L10 VRh, Nb at the Rh position, 1 in 16 by DFT-PBEsol -> substitution energy 1.19 eV
GaAl$_5$N$_3$P$_3$ [P3m1], Ge at the P position (next to 4 Al), 1 in 12 by r²SCAN+D3(BJ) (remark: doubtful) -> substitution energy 2.32 eV
cubic Cu$_3$N, As at the Cu position, 1 in 24 by r²SCAN+D3(BJ) -> substitution energy 2.31 eV
YbCuAl$_2$ [C2/m], Zr at the Yb position (20-fold site), 1 in 9 by DFT-r2SCAN -> substitution energy 0.57 eV
Sc3FeSi3 [C2/m], Hf substituting for Sc (10-fold site), 1 in 18 by DFT-r2SCAN -> substitution energy -0.05 eV
Ag$_{13}$In$_3$ [Amm2], Si at the In position (next to 11 Ag and 1 In), 1 in 6 by DFT-HSE06 -> substitution energy 1.21 eV
ScIr2In [P4/mmm], Ag substituting for Ir, 1 in 16 by DFT-r2SCAN -> substitution energy 1.18 eV
TaCuZn$_2$ [P4mm], Hg at the Zn position (next to 4 Ta and 8 Zn), 1 in 16 by DFT-r2SCAN -> substitution energy 0.78 eV